[r2SCAN with HSE06 band edges] silicon (001) with a Pt2Ga3 overlayer (remark: this method failed its lab check): barrier height ΦBn = 0.69 eV, barrier height ΦBp = 0.43 eV
[hybrid DFT (HSE06)] Se in place of Ge at the interface of NiGe(212) on Ge(001), 1.55×10¹⁴ per cm² (remark: an idealized interface; the same calculation in r2SCAN failed its lab check): ΦBn = 0.35 eV, φB,p = 0.39 eV
[hybrid DFT (HSE06)] Bi substituting for Si at the NiSi2(001)/Si(001) interface, 1.69×10¹⁴ per cm² (remark: the Fermi level reaches a band edge; an idealized interface; the same calculation in r2SCAN failed its lab check): ΦBn = -0.02 eV, φB,p = 1.17 eV
[r2SCAN+rVV10 with HSE06 band edges] interface between zirconium (0001) and yttrium oxyfluoride (0001): barrier height ΦBn = 1.85 eV